formula  space group  system  method  remark  result
ZrN  Fm-3m  in tension along [221], other stresses relaxed  PBEsol  not checked against measurements  engineering tensile strain at peak stress 32.5 %
CoSi  P2_13  V_Si–P complex  RPBE on rescaled r2SCAN geometries  not checked against measurements  common logarithm of the vacancy content per matrix atom that puts half of the P in P–vacancy complexes at 100 °C -98.3; common logarithm of the vacancy content per matrix atom that puts half of the P in P–vacancy complexes at 400 °C -54.5; common logarithm of the vacancy content per matrix atom that puts half of the P in P–vacancy complexes at 800 °C -34.2
amorphous indium gallium zinc oxide with an atomic ratio of In:Ga:Zn = 2:1:3  -  O atom (bonded to 1 Ga and 3 Zn; 3.86 Å from the defect) at interstitial H (charge -1; as a hydroxyl; nearest metals Zn at 2.5 Å, In at 2.5 Å, Zn at 2.5 Å, Zn at 2.6 Å and In at 2.7 Å)  r2SCAN  not checked against measurements; a learned potential made the glass; it may ionize in a larger cell; metals trap two of the electrons, and in HSE06 such forms are almost never as stable as charge +1; without the cell's charged background, about 0.2 eV higher per unit of positive charge; with the core hole its sign may differ  O 1s BE shift (initial state only) vs. mean O BE of the defect-free film -0.24 eV; O 1s BE shift (initial state only, same atom, defective minus pristine) -0.20 eV
m-ZrO2  -  Sc-for-Zr substitution complexed with a Sc-for-Zr substitution, charge -1, spin 1/2, about C1 symmetry, nucleus: Sc with 7 O at 2.06 to 2.35 Å, part of the defect, 2.19 Å from the atom with the most spin  DD-PBE0 on HSE06 geometries  not checked against measurements; this charge is never the stable one  eQV_zz/h at the ⁴⁵Sc nucleus -12.1 MHz
Zn(C2H5)2* → Zn(C2H5)* + C2H5* elementary step on iridium (111) with 3.1 acac ligands per square nanometre  -  1.61 nm² cell, acac: acetylacetonate  harmonic transition-state theory on r2SCAN+rVV10//rev-vdW-DF2  the same calculation in rev-vdW-DF2 missed its lab check on clean surfaces' barriers; the layer has a lower arrangement that the search missed; the layer rearranges into a higher form than its reference, and a lower one may exist; the search may have missed a lower arrangement of the layer; getting through the layer probably has a higher barrier; may be too fast, as any rise to the separated fragments isn't counted  decadic logarithm of the reactive sticking coefficient at 300 °C in the absence of blocking by the layer -3.1
DB_As (back bonds to two Ga) near the interface between Al2O3 and (001)-oriented GaAs with As termination  -  0.7 Å into the GaAs from interface 1, the upper As-terminated (001) face of GaAs against Al2O3, total charge 0, reaction: As• + H2 → As-H + H  LC-ωPBE  one path at one site in one model; not checked against measurements  energy of the separated products relative to the separated reactants 1.47 eV
SiHI2(ads) on Si-terminated t-WSi2(112) (Br precoverage = 6.4 nm⁻²)  -  slab cell with a surface area of 1.24 nm²  rev-vdW-DF2  this method missed its lab check on clean surfaces; the surface itself rearranges; the layer rearranges into a higher form than its reference, and a lower one may exist; the layer has a lower arrangement that the search missed  formation energy E_f with respect to gaseous HI, SiH4 and H2 -1.50 eV
amorphous Si44O66 (SiOₓ, x = 1.5)  -  one NH3 molecule, at one cell's bottleneck, in a ring of 9 Si and 6 O atoms, centred 1.85 Å from the nearest atom of the undisturbed glass, closest contact H to O 1.90 Å, at the transition state  r2SCAN+rVV10  the glass is a bond-switching model; for the intact gas, which may also react with the glass  7th highest harmonic eigenfrequency of the guest with the glass immobilised 470 cm-1; 8th highest harmonic eigenfrequency of the guest with the glass immobilised 450 cm-1; 9th highest harmonic eigenfrequency of the guest with the glass immobilised 320 cm-1; 10th highest harmonic eigenfrequency of the guest with the glass immobilised 240 cm-1; 11th highest harmonic eigenfrequency of the guest with the glass immobilised 160 cm-1